With PBEsol on HSE06 geometries, we obtain for a tungsten atom occupying a zirconium lattice site in m-zirconia (charge -1, spin 3/2, about C1 symmetry, nucleus: W with 6 O at 2.03 to 2.23 Å, part of the defect and with the most spin) (remark: transition-metal guests' couplings missed their lab check; the orbital term is left out, and may be large; the isotropic part lacks core polarization) a ¹⁸³W anisotropic HFCC (A∥ − A<sub>iso</sub>)/2 of 1.80 MHz.
Calculations on site-exchange disorder in cobalt monosilicide (CoSi) in No. 198 (long-range order parameter 0.90, where 1 is ordered and 0 random, begun with parallel moments) with LDA on PBEsol geometries yield a density of states at the Fermi level of 0.40 states/(eV atom) and an E − E<sub>perfect</sub> per atom of 0.126 eV per atom.
With HSE, we obtain for C on Si's site next to Mg on Si's site in 4H-SiC in P63mc (4H polytype, charge +1, spin 3/2, on the hexagonal site of Si and the quasi-cubic site of Si, about Cs symmetry, nucleus: C with 3 C at 1.42 to 1.55 Å, part of the defect, 2.71 Å from the atom with the most spin) an isotropic ¹³C hyperfine coupling constant of 1.97 MHz, an axial component b of the carbon-13 hyperfine tensor (A∥ = a + 2b) of -0.99 MHz, a spin density integrated over the atom's Voronoi cell of -0.021 electrons and a spin-up minus spin-down p occupation in the atom's PAW sphere of -0.021 electrons.
Calculations on the helium interstitial in α-beryllium oxide (in the lowest form on its migration path) with GGA-PBEsol (remark: not checked against measurements) yield an algebraically smallest eigenvalue of P<sub>ij</sub>, the elastic dipole tensor, in the 0 charge state (positive if the crystal expands) of 5.4 eV, an intermediate principal elastic dipole component, charge 0 (sign convention: positive = expansive) of 6.0 eV and a highest principal component of the elastic dipole tensor, P<sub>max</sub> (charge state 0, positive for expansion of the host) of 6.0 eV.
With r2SCAN+rVV10, we obtain for a surface O atom (bonded to H and Ge, and to In of the adsorbate; 0.3 Å above the adsorbate-free surface's top heavy atom) beside reacted InMe3 (split into C2H6In (on O) and CH3 (on Ge)) on Ge(100)-(2×1) slab with one OH at the same end of every dimer in a row and one H at the opposite end (coverage 0.78 per nm²) (remark: other products may be lower) an O–H bond length of 0.96 angstrom, an O–Ge bond length of 1.89 angstrom and an O–In bond length to the adsorbate of 2.29 angstrom.
Calculations on a Zn atom (neighbours O at 2.07, 2.10, 2.10 and 2.27 Å; H at 1.66 Å; nearest metal Ga at 3.04 Å; 1.66 Å from the defect) at interstitial H (charge -1; as H on metal; nearest metals Zn at 1.7 Å, Zn at 1.7 Å, Ga at 3.1 Å, Ga at 3.2 Å and Ga at 3.4 Å) in a-Ga-Zn-O (cation ratio Ga:Zn = 1:1) with r²SCAN (remark: not checked against measurements; a learned potential made the glass; usually not the lowest form at this charge; without the cell's charged background, about 0.2 eV higher per unit of positive charge; with the core hole its sign may differ) yield a Zn 1s binding energy shift without final-state effects, relative to the Zn average in the defect-free film of -0.14 eV and a Zn 1s binding energy shift without final-state effects, relative to the same atom in the absence of the defect of -0.40 eV.
With ωB97M(2)//PBE0-D3(BJ), we obtain for the gas-phase reaction CH2CCHCHCHCCH → CH2CCHCCCCH + H2 (remark: not checked against measurements) a heat of reaction, ΔH, at 298 K of 179.0 kJ/mol.
Calculations on I-doped wurtzite CdS (P6₃mc) with 6.25% of the S sites replaced by I (1.2×10²¹ cm⁻³) (periodic array of neutral dopants, at the undoped r2SCAN+rVV10 lattice, no spin-orbit coupling) with HSE06 on r2SCAN geometries (remark: not checked against measurements) yield a doping-induced valence band edge shift (aligned at the host cores) of -0.037 eV, a spectral weight retained by the valence band edge of 91 %, an atom-projected weight of I at the valence band edge E<sub>V</sub> of 1.6 %, an energy shift of the bottom of the conduction band on doping, with the cores of the host atoms lined up of -0.182 eV, an unfolded spectral weight of the conduction band minimum of 95 % and a CBM weight on I of 1.4 %.
Calculations on the gas-phase dissociation NbCl4(OiPr) → NbCl3(OiPr) + Cl with B2GP-PLYP-D3(BJ)//ωB97X-D3(BJ) (remark: not checked against measurements) yield a bond dissociation energy at 0 K of 3.36 eV.
With r2SCAN+rVV10 on r2SCAN geometries, we obtain for Mo_i in amorphous Y<sub>2</sub>O<sub>3</sub> (mean over cells' lowest sites) (remark: not checked against measurements; a learned potential made the glass; charge or spin leaves the guest in some cells) an E(0/+) - E<sub>VBM</sub> of 3.47 eV.
With r²SCAN, we obtain for an O atom (neighbours Ga at 1.84 Å (which has 4 O), Ga at 1.89 Å (4 O), Ga at 1.96 Å (4 O); 1.68 Å from the defect) at an O vacancy holding two H (charge 0; as two H on metals; the missing O was bonded to 3 Ga; nearest metals Ga at 1.7 Å, Ga at 1.9 Å, Ga at 2.0 Å, Ga at 3.2 Å and Zn at 3.2 Å) in a-Ga-Zn-O (cation ratio Ga:Zn = 5:1) (remark: not checked against measurements; a learned potential made the glass; includes a lasting rearrangement of the glass; with the core hole its sign may differ) an O 1s binding energy shift without final-state effects, relative to the O average in the defect-free film of 1.12 eV and an O 1s binding energy shift without final-state effects, relative to the same atom in the absence of the defect of 1.74 eV.
With PBE0-D3(BJ)//ωB97X-D3(BJ), we obtain for the gas-phase dissociative ionization e⁻ + La(NH2)(NMe2)2 → La(NH2)(NMe2) + NMe2⁺ (rearranged) + 2 e⁻ (remark: not checked against measurements) a thermodynamic energy threshold E<sub>thr</sub> at 0 K of 9.22 eV.
With r2SCAN-D4/SMD//B3LYP-D4 with no outer waters, we obtain for the aqueous conversion of [As(C2H4NO2)2(OH)] (seesaw, singlet, ligand bound by 2 amine N and 1 carboxyl O) to [AsO(C2H4NO2)(C2H5NO2)] (seesaw, singlet, ligand bound by 1 amine N and 2 carboxyl O, protonated at amine N) (balanced by liquid water; ligand, in any protonation state: glycinate) (remark: not checked against measurements) a standard-state Gibbs free energy change (25 °C) of -5.8 kJ/mol.
With r²SCAN, we obtain for the complex formed by substitutional aluminum and substitutional nitrogen in diamond (carbon) (in its lowest form at each charge) a lowest of the three principal elastic dipole components, charge -1, Fermi level pinned to the VBM (positive = lattice dilation) of 22.7 eV, a middle of the three eigenvalues of the elastic dipole P, charge state q = -1, Fermi level pinned at the VBM, P > 0 for expansion of 26.4 eV and a P<sub>1</sub> in the -1 charge state for E<sub>F</sub> = E<sub>v</sub> (elastic dipole principal values ordered P<sub>1</sub> ≥ P<sub>2</sub> ≥ P<sub>3</sub>, positive for dilatation of the crystal) of 48.4 eV.
Calculations on an ordered monolayer of the phosphonic acid C4H11O3P (R-PO(OH)2 → RPO3H* + ½ H2, R = butyl) on bare WC(0001), ending in W (4.55 molecules per nm², 1 per cell) with rev-vdW-DF2 (remark: this kind of calculation missed its lab check; such changes were mostly too negative) yield a work function difference (coated minus uncoated) of -2.92 eV.
With r2SCAN+rVV10, we obtain for a neutral Sb atom on As's site in clean GaAs(001)-c(4×4)β, strained by −3.0% in its plane (1.20 nm² cell) (remark: this method missed its lab check) an energy of the substituent in the top layer relative to layer 8 (negative if favourable) of -0.96 eV, a segregation energy from the eighth atomic layer to the second atomic layer (a fourfold site next to two anions) (negative if favourable) of -0.44 eV, a segregation energy from the eighth atomic layer to the second atomic layer (a threefold site next to one anion) (negative if favourable) of -0.58 eV, a layer-8-to-layer-4 segregation energy, negative if favored of -0.18 eV and an energy of the substituent in layer 6 relative to layer 8 (negative if favourable) of 0.03 eV.
With ωB97M-V//r2SCAN+rVV10, we obtain for the reaction Ga(C2H5)2* → GaC2H5* + H* + C2H4(g) (β-hydride elimination; the group's β H atom goes to a surface In atom that is bonded to its site) at two bonded surface atoms (In-H and P-Ga(C2H5)2) on InP (110) surface, otherwise clean (1.47 nm² cell) (remark: not checked against measurements) a ΔE to the non-interacting products (reaction energy) of 2.02 eV, an E<sub>rxn</sub>, adsorbed final state, no desorption of 1.66 eV and a product desorption energy of 0.36 eV.
Calculations on 4H-SiC (P63mc) with Cd on 6.25% of the Si sites (3.0×10²¹ cm⁻³) (periodic array of neutral dopants, site beside 4 C (hexagonal), at the undoped r2SCAN lattice, site symmetry 3m, no spin-orbit coupling) with TASK on r2SCAN geometries (remark: not checked against measurements; another form is close in energy, and other methods may prefer it; the valence band edge is ill-defined) yield a theoretical mean energy of the second-lowest majority-spin in-gap impurity band relative to the VBM of 0.64 eV, a theoretical onset of the second-lowest majority-spin impurity band in the band gap above the VBM of 0.070 eV, a theoretical upper edge of the second-lowest majority-spin in-gap impurity band relative to the VBM of 0.97 eV, a filling fraction of the second-lowest in-gap impurity band in the majority-spin channel of 33 %, a Cd character of the second-lowest majority-spin impurity band in the band gap of 21 % and a proportion of the second-lowest in-gap impurity band localised on the neighbours of Cd (majority spin) of 57 %.
Calculations on interstitial H (charge +1; 0.2 Å into the amorphous Si3N4 from the interface at the N face (000-1) of GaN; nearest its centre are H at 0.0 Å, N at 1.0 Å and N at 2.3 Å) in a stack of Si<sub>3</sub>N<sub>4</sub> on polar GaN surfaces with PBEsol on HSE06 geometries (remark: atoms' shifts narrowly missed their lab check; one small model of the interface) yield a defect-induced initial-state N 1s core-level shift for one atom 1.0 Å from the defect center of 1.95 eV, a defect-induced initial-state N 1s core-level shift for one atom 2.3 Å from the defect center of 0.55 eV, a defect-induced initial-state Ga 2p binding-energy shift averaged over 2 atoms 2.4 Å from the defect center of 0.85 eV, a defect-induced initial-state Ga 2p core-level shift for one atom 2.5 Å from the defect center of 0.92 eV, a defect-induced initial-state N 1s core-level shift for one atom 3.0 Å from the defect center of 0.36 eV and a defect-induced Si 2p XPS binding energy shift in the initial-state approximation for the one atom of the lower-valued of 2 types located 3.0 Å from the center of the defect of 0.31 eV.
Calculations on a Si dangling bond (backed by three C) near the interface of nitrided SiO2 on the polar faces of 4H-SiC (0.7 Å into the 4H-SiC from interface 1, the Si face, (0001), of 4H-SiC against nitrided SiO2, total charge 0, reaction: Si• + NH3 → Si-NH2 + H) with HSE (remark: one path at one site in one model; the bonds that change differ from those named; not checked against measurements) yield a transition-state energy, E<sub>TS</sub>, with the bare neutral dangling bond and NH<sub>3</sub> in the gas phase as the energy zero of 1.04 eV and an E<sub>FS</sub> − E(DB⁰) − E(NH<sub>3</sub>, gas) of 0.74 eV.
With r2SCAN+rVV10, we obtain for Al(100) slab, initially bare, with I surface coverage of 9.4 atoms per square nanometre (1.27 nm² cell) (remark: a rebuilt layer, which a real surface needn't reach; from a provisional projection) a ⟨ICOHP⟩ of I–Al bonds, added I bound to 2 Al of -3.62 eV and a mean ICOBI per I–Al bond, added I with 2 Al neighbors of 0.60.
Calculations on an Al atom (bonded to 4 N at 1.87 to 1.91 Å; 2.3 Å from the defect's centre; 0.9 Å into the Al0.25Ga0.75N from the interface at the N face (000-1) of GaN) at interstitial H (charge +1; 2.3 Å into the Al0.25Ga0.75N from the interface at the N face (000-1) of GaN) in a stack of pseudomorphic Al0.25Ga0.75N on GaN(0001) with r2SCAN ΔSCF on HSE06 geometries (remark: atoms' shifts narrowly missed their lab check; one small model of the interface; the alloy is an ordered stand-in; the frozen core made Al's shifts 12% off in test molecules) yield a change in the same atom's Al 2p binding energy on introducing the defect of 0.37 eV.
Calculations on the complex formed by a sulfur atom occupying an arsenic lattice site and the hydrogen interstitial in CuAu-I ordered InGaAs<sub>2</sub> (In and Ga in alternate (001) planes (the real alloy is mostly random), charge 0, atom: As with 2 Ga at 2.45 to 2.46 Å and 2 In at 2.61 to 2.64 Å, 3.0 Å from the defect) with PBEsol ΔSCF on r2SCAN geometries (remark: such values missed their lab check; one k-point can split like atoms by about 0.3 eV) yield an As 3d core-electron binding energy shift (ΔCEBE) relative to the pristine lattice of -0.13 eV.
With r²SCAN, we obtain for an In atom (with a share of the trapped electrons; neighbours O at 2.13, 2.16, 2.16, 2.22 and 2.25 Å; nearest metal Zn at 2.88 Å; 2.53 Å from the defect) at interstitial H (charge -1; as a hydroxyl; nearest metals Zn at 2.4 Å, In at 2.5 Å, Zn at 2.6 Å, In at 2.7 Å and Zn at 2.7 Å) in a-In-Zn-O (cation ratio In:Zn = 1:2) (remark: a learned potential made the glass; it may ionize in a larger cell; metals trap two of the electrons, and in HSE06 such forms are almost never as stable as charge +1) a defect-induced increase in the s-electron population of the atom's sphere of 0.05.